Computed values

amorphous SiO2 with 4.1 Si-CH3 per nm², etch step (*O)2Si(CH3)2 + HF(g) + H2O(g) → (*O)SiF(CH3)2 + *OH + H2O(g) (HF breaking the Si-O back bond, with H2O as the proton's relay), at the Si that starts bonded to O at 1.64, O at 1.65, C at 1.84 and C at 1.85 Å, whose 1.65 Å bond breaks, 1.45 nm² cell; transition-state theory on HSE06-D3(BJ)//r2SCAN+rVV10 (remark: r2SCAN+rVV10 missed its lab check on barriers; a lower adsorbed state, with the proton already passed, may exist; may include the release of crowding strain; one patch of a glass that a learned potential made; one site of one small amorphous model); log10 of the rate constant in s⁻¹ for passage from the adsorbed state through the TS at 25 °C: -12.3; log10 of the rate constant in s⁻¹ for passage from the adsorbed state through the TS at 250 °C: -2.5; log10 of the rate constant in s⁻¹ for passage from the adsorbed state through the TS at 600 °C: 2.7
Si(110) with a single hydrogen atom chemisorbed on each first-layer silicon atom, etch step (*Si)(*SiH)SiF2 + HF(g) + NH3(g) → (*SiH)SiF3 + *SiH + NH3(g) (HF breaking the Si-Si back bond, with NH3 as the proton's relay; once the site has reacted with 1 HF), 1.25 nm² cell; transition-state theory on HSE06-D3(BJ)//r2SCAN+rVV10 with a ωB97M-V cluster correction (remark: r2SCAN+rVV10 missed its lab check on barriers); log10 of the rate constant of crossing the barrier in s⁻¹ (from an intermediate, 25 °C): 10.5; log10 of the rate constant of crossing the barrier in s⁻¹ (from an intermediate, 250 °C): 11.4; log10 of the rate constant of crossing the barrier in s⁻¹ (from an intermediate, 600 °C): 11.9
2×1-reconstructed Si(001) with rebonded SB steps and no spectator adsorbates, reaction CH3* + H* → CH4(g) (recombinative desorption) at the two atoms of the upper terrace's last dimer (Ge-CH3 and Ge-H), 4.73 nm² cell; transition-state theory on rev-vdW-DF2//r2SCAN+rVV10 (remark: r2SCAN+rVV10 missed its lab check on barriers; a higher saddle may lie on the way; other bonds change too; the steps were kept buckled, though a level form with spins is lower in some methods; the surface rearranged as it relaxed); log10(k/s⁻¹) at 400 °C: -0.8; log10(k/s⁻¹) at 600 °C: 2.6; log10(k/s⁻¹) at 800 °C: 4.6; log10(k/s⁻¹) at 1000 °C: 6.1
β-Si$_3$N$_4$(0001) bearing 6.0 NH$_2$ groups and 6.0 NH groups per nm², reaction N-H* + MoCl5 → N-MoCl4* + HCl (first ligand exchange), 1.50 nm² cell; transition-state theory on HSE06-D3(BJ)//r2SCAN+rVV10 with a ωB97M-V cluster correction (remark: r2SCAN+rVV10 missed its lab check on barriers; a lower path may exist); common logarithm of the rate constant in s⁻¹ for the adsorbed reactant to cross the barrier at 100 °C: 9.5; common logarithm of the rate constant in s⁻¹ for the adsorbed reactant to cross the barrier at 200 °C: 10.0; common logarithm of the rate constant in s⁻¹ for the adsorbed reactant to cross the barrier at 300 °C: 10.3; common logarithm of the rate constant in s⁻¹ for the adsorbed reactant to cross the barrier at 400 °C: 10.5